Computed values

Formula, Symmetry, Method, Remark, Harmonic mean of the directional hole effective masses [m₀]
silver hydrogen difluoride, #194, GGA-PBEsol, doubtful, 5.109
calcium indium sulfide, #97, GGA-PBEsol, -, 0.714